First-principles data

| Crystal | Space group | Case | Method | Remark | Result |
|---|---|---|---|---|---|
| Ag3Co | I4/mmm | - | DFT (r2SCAN) | not the ground state | formation energy from the elements 0.26 eV atom⁻¹ |
| Li4ZnN2 | R-3m | - | hybrid DFT (HSE06) | doubtful: it includes the strain energy of another functional's geometry | formation energy from the elements -0.39 eV atom⁻¹ |
| ZrZn2Ga | P4/mmm | - | RPA@r²SCAN | - | formation energy from the elements -0.46 eV atom⁻¹ |
| TaPt | P4/mmm | - | EAM (force field) | doubtful: it relaxed to a cell whose proportions differ from the given one's by over 8% | elastic stiffness coefficient c11 350.9 GPa; elastic stiffness coefficient c12 92.01 GPa; elastic stiffness coefficient c13 151.4 GPa; elastic stiffness coefficient c33 243.8 GPa; elastic stiffness coefficient c44 40.59 GPa |
| InGa2Al3Sb6 | P3m1 | - | DFT (r2SCAN) | - | formation energy from the elements -0.23 eV atom⁻¹ |
| LaY3O4Br2I2 | I4mm | - | DFT (LDA) | - | hole effective mass (harmonic mean over directions) 0.810 m₀; mixing energy relative to Y2O2BrI and La2O2BrI in the P4mm structure 5.557 meV per atom |
| 3R-YCuO2 | - | - | PET-OMAD-S (machine-learned potential) | - | lattice thermal conductivity (κ_xx + κ_yy + κ_zz)/3 at 300 K 17.65 W/m·K; κ_L perpendicular to c at 300 K 15.32 W/m·K; lattice thermal conductivity κ_L along c at 300 K 22.30 W/m·K; mean κ_lat of the monoisotopic crystal at T = 300 K 17.80 W/m·K |
| Mg2PbS3 | P-3m1 | - | SCAN+rVV10 | - | mean atomic volume 20.2 Å³ per atom |
| Cd3SSeTe | Imm2 | - | DFT-PBEsol | - | bulk elastic modulus 51 GPa |
| CdZn3Se2Te2 | R3m | - | DFT (LDA) | doubtful: it includes the strain energy of another functional's geometry | formation energy from the elements -0.44 eV atom⁻¹ |
| VGaFe2 | P4/mmm | - | SevenNet-l3i5 (machine-learned potential) | - | bulk elastic modulus 191 GPa |
| Ga4AlSb3As2 | Imm2 | - | GW (G₀W₀@r²SCAN) | - | calculated min. direct gap 1.101 eV |
| Be2CdHgSe4 | I-4 | - | PET-OMat-S (machine-learned potential) | - | formation energy from the elements -0.58 eV atom⁻¹ |
| BaCaN4 | C2 | (001) in-plane biaxial strain of -2% | hybrid DFT (HSE06) | - | density of electronic states g(E) within roughly 0.2 eV on either side of the Fermi level 0.333 states/eV per atom |
| LaAu5 | P6/mmm | - | DFT-PBEsol | - | elastic stiffness coefficient c33 195.7 GPa; elastic stiffness coefficient c44 22.12 GPa; isotropically averaged Drude plasma energy 4.935 eV; intraband plasma frequency ω_p (E ∥ ab) 3.672 eV; intraband plasma frequency ω_p (E ∥ c) 6.788 eV; ⟨ρλ⟩ (orientational average) 15.63 10⁻¹⁶ Ω m² |
| ScRhGa5 | P4/mmm | - | PBEsol+DMFT | - | maximum PM-phase persistent d-shell moment 0.031 Bohr magnetons; largest instantaneous d-shell magnetic moment 1.142 Bohr magnetons; mass enhancement factor 1.014 |